{"compound": "vacuum-separated HfO2 (-111) slab containing 6 cation layers and constructed from the monoclinic structure (space group P21/c)", "system": "with 2 H2O taken up on each face, doped with 1 Al for Hf and 1 interstitial H per 44 Å² cell, dopants in the outermost cation layer", "method": "PBEsol on r2SCAN+rVV10 geometries", "remark": "not checked against measurements", "energy to incorporate Al from α-Al₂O₃ and H2O while expelling monoclinic HfO2 [eV per Al]": 0.314}
{"compound": "unsupported ultrathin film of rutile-phase GeO2 (P42/mnm) consisting of 6 cation planes parallel to (110)", "system": "2×1 cell, bare, doped with 2 Al for Ge and 1 O vacancy per 36 Å² cell, dopants in the outermost cation layer", "method": "PBEsol on r2SCAN+rVV10 geometries", "remark": "not checked against measurements", "solution energy (taking up corundum and giving off rutile GeO2) [eV per Al]": 0.276, "vacuum-level step change ΔΔE_vac (doped minus undoped, dopant side minus opposite side) [eV]": -0.66}